| Compound | Case | Functional | Remark | Isotropic ⁵⁷Fe hyperfine coupling a [MHz] | Axial ⁵⁷Fe hyperfine coupling b (A∥ = a + 2b) [MHz] |
|---|---|---|---|---|---|
| gallium mononitride | Ge_Ga-Fe_Ga, charge +1, spin 5/2, about Cs symmetry, nucleus: Fe with 4 N at 1.95 to 2.01 Å, part of the defect and with the most spin | r²SCAN on HSE06 geometries | transition-metal guests' couplings missed their lab check; the orbital term is left out, and may be large | -10.8 | 0.08 |